NH$_3$ on Al/Cu-terminated θ-CuAl$_2$(101); r²SCAN+rVV10//rev-vdW-DF2 (remark: the same calculation in rev-vdW-DF2 missed its lab check on binding energies); harmonic-oscillator adsorption free energy at 10 Pa, 200 °C 0.12 eV; harmonic-oscillator adsorption free energy at 10 Pa, 300 °C 0.34 eV; harmonic-oscillator adsorption free energy at 10 Pa, 400 °C 0.56 eV